An O atom (neighbours Zn at 1.97 Å (which has 4 O), Zn at 1.98 Å (5 O), Zn at 1.98 Å (4 O), Zn at 2.02 Å (4 O); 3.22 Å from the defect) at an O vacancy holding one H (charge 0; as H on metal; the missing O was bonded to 2 Ga and 1 Zn; nearest metals Ga at 1.9 Å, Zn at 2.5 Å, Ga at 2.9 Å, Ga at 3.0 Å and In at 3.6 Å) in InGaZnO₄ in the amorphous phase was studied in HSE06 on r2SCAN geometries (remark: not checked against measurements; a learned potential made the glass; this form is never the stable one in HSE06), where its isotropic ¹⁷O hyperfine coupling equals -53.8 MHz, its principal ¹⁷O hyperfine value (smallest in size) equals -43.5 MHz, its principal ¹⁷O hyperfine value (middle in size) equals -43.7 MHz and its principal ¹⁷O hyperfine value (largest in size) equals -74.0 MHz.